| formula | space group | functional | result |
|---|---|---|---|
| CaCdSi2P4 | I-4 | r2SCANh | magnetization M 0.00 μB/atom |
| ordered InSb0.5P0.5 | I-42d | perturbation theory (r2SCAN) | ε_inf specified in the AMSET settings 12.7 |
| Dy3Rh2In3 | P-62m | r2SCAN+rVV10 | E_f -0.79 eV atom⁻¹ |
| alpha-YbH2 | - | r²SCAN | magnetization M 0.00 μB/atom |